Formula; Space group; System; Method; Result
ScFe2RuC; P4/mmm; 99Ru Mössbauer spectrum; r2SCAN; "Ru IS vs. Ru metal -0.13 mm/s; quadrupole coupling eQV_zz at the Ru site -0.82 mm/s; ruthenium electric field gradient (Vzz) -10.6 ×10²¹ V/m²; η of the EFG at Ru 0.00"
V-Mn-Ru compound VMnRu₂; No. 123; ruthenium-99 Mössbauer spectra; r2SCAN; "Ru IS vs. Ru metal -0.02 mm/s; quadrupole coupling eQV_zz at the Ru site -0.19 mm/s; ruthenium electric field gradient (Vzz) -2.46 ×10²¹ V/m²; η of the EFG at Ru 0.65"
V-Cr-Ru compound V₂CrRu; No. 225; ruthenium-99 Mössbauer spectra; r2SCAN; "Ru IS vs. Ru metal 0.25 mm/s; quadrupole coupling eQV_zz at the Ru site 0.00 mm/s"
La₂RuPd₃Ge₄ (lanthanum ruthenium palladium germanide); No. 115; ruthenium-99 Mössbauer spectra; r2SCAN; "Ru IS vs. Ru metal -0.47 mm/s; quadrupole coupling eQV_zz at the Ru site -0.22 mm/s; ruthenium electric field gradient (Vzz) -2.78 ×10²¹ V/m²; η of the EFG at Ru 0.00"
La-Co-Ru compound LaCo₂Ru; No. 160; ruthenium-99 Mössbauer spectra; r2SCAN; "Ru IS vs. Ru metal 0.17 mm/s; quadrupole coupling eQV_zz at the Ru site 0.67 mm/s; ruthenium electric field gradient (Vzz) 8.68 ×10²¹ V/m²; η of the EFG at Ru 0.00"
BaRhRuO₆ (barium rhodium ruthenium oxide); No. 149; ruthenium-99 Mössbauer spectra; r2SCAN; "Ru IS vs. Ru metal 0.20 mm/s; quadrupole coupling eQV_zz at the Ru site 0.07 mm/s; ruthenium electric field gradient (Vzz) 0.86 ×10²¹ V/m²; η of the EFG at Ru 0.00"
Ru-Fe-Al compound Ru₂FeAl; No. 123; ruthenium-99 Mössbauer spectra; r2SCAN; Ru IS vs. Ru metal -0.26 mm/s
CaRu2Si2; I4/mmm; 99Ru Mössbauer spectrum; r2SCAN; "Ru IS vs. Ru metal -0.30 mm/s; quadrupole coupling eQV_zz at the Ru site 0.75 mm/s; ruthenium electric field gradient (Vzz) 9.64 ×10²¹ V/m²; η of the EFG at Ru 0.00"
ScRu₂Ge₂ (scandium ruthenium germanide); No. 139; ruthenium-99 Mössbauer spectra; r2SCAN; "Ru IS vs. Ru metal -0.44 mm/s; quadrupole coupling eQV_zz at the Ru site 0.43 mm/s; ruthenium electric field gradient (Vzz) 5.50 ×10²¹ V/m²; η of the EFG at Ru 0.00"
La-Ru-In compound La₄Ru₂In₅; No. 10; ruthenium-99 Mössbauer spectra; r2SCAN; "Ru IS vs. Ru metal -0.04 mm/s; quadrupole coupling eQV_zz at the Ru site 0.79 mm/s; ruthenium electric field gradient (Vzz) 10.2 ×10²¹ V/m²; η of the EFG at Ru 0.91"
Sc-Ru-Pt compound Sc₂RuPt; No. 123; ruthenium-99 Mössbauer spectra; r2SCAN; "Ru IS vs. Ru metal -0.13 mm/s; quadrupole coupling eQV_zz at the Ru site 0.19 mm/s; ruthenium electric field gradient (Vzz) 2.46 ×10²¹ V/m²; η of the EFG at Ru 0.00"
Fe-Ru-Pt compound Fe₂RuPt₉; No. 123; ruthenium-99 Mössbauer spectra; r2SCAN; "Ru IS vs. Ru metal -0.43 mm/s; quadrupole coupling eQV_zz at the Ru site -0.19 mm/s; ruthenium electric field gradient (Vzz) -2.43 ×10²¹ V/m²; η of the EFG at Ru 0.00"